Computed values

LAK predicts that substitutional F on the O site in the TiN(001)/m-HfO2(010)/TiN(001) metal–insulator–metal stack (interface 1, m-HfO2 side, 9.9 Å from the electrode's surface plane, site bonded to 3 Hf, 9.4×10¹³ /cm²) (remark: one site in one model; not checked against measurements) has a formation energy at the Fermi energy of the electrode, using F2 and O2 molecules as chemical potential references of 1.03 eV.